Computed values

Formula, System, Functional, Remark, Result
Ni substituting for Cu at the coincidence interface of Al-terminated θ-CuAl2(001) with O-terminated α-quartz SiO2(0001), "solute substitution for Cu at a distance of 2.2 Å from the interface plane, one solute per 1.08 nm², 3:5 surface-cell coincidence, 15° rotation, strain on SiO2 3.5% and -0.4%", r²SCAN, "not checked against measurements; an idealized interface, with no sites tried inside the SiO2; the partner has distorted", segregation energy from a substitutional site in bulk CuAl2 (negative if bound) -0.28 eV
Zr occupying Al sites at the (211) twin boundary of θ-CuAl2, solute coverage of one atom per 0.74 nm², RPBE, not checked against measurements, segregation energy from a substitutional site in bulk CuAl2 (negative if bound) (most stable site) -0.40 eV
Mn substituting for Al at the coincidence interface of Al-terminated θ-CuAl2(001) with Ti(0001), "on the Al site 3.3 Å from the interface, 1 solute atom per 1.08 nm², 3:15 surface cell match, 15° rotation, Ti strained by 0.1% and -3.6%", r²SCAN, "not checked against measurements; an idealized interface, with no sites tried inside the Ti; the partner has distorted; the host has moments that may be an artifact; the interface was relaxed in a higher electronic state", segregation energy from a substitutional site in bulk CuAl2 (negative if bound) -0.17 eV
Al substituting for Cu at the coincidence interface of Al-terminated θ-CuAl2(001) with Ta-terminated WC-type TaN(0001), "antisite occupying an Cu site 3.1 Å from the interface plane, one per 1.08 nm², surface cells matched 3:15, rotated by 15°, TaN strained 0.1% and -3.7%", r²SCAN, "not checked against measurements; an idealized interface, with no sites tried inside the TaN", segregation energy from a substitutional site in bulk CuAl2 (negative if bound) -0.24 eV